Calculated properties

Compound & System & Theory & Remark & ΔE$_B$(Si 2p) relative to the same atom in the defect-free system [eV] & Si 2p initial-state shift referenced to the same atom without the defect [eV] & Contribution of final-state screening to the silicon 2p XPS shift compared with the same atom without the defect [eV] \\
\hline
pseudomorphic Si0.5Ge0.5 on Si(001) & Si atom (bonded to 3 Si at 2.33 to 2.35 Å and 1 Ge at 2.38 Å; 3.0 Å from the defect's centre; 0.7 Å into the Si0.5Ge0.5 from the interface) at interstitial H (charge +1; at the interface) in a stack & PBEsol ΔSCF on HSE06 geometries & atoms' shifts narrowly missed their lab check; one small model of the interface; the frozen core made Si's shifts 12% too large in test molecules & 0.28 & 0.29 & -0.01 \\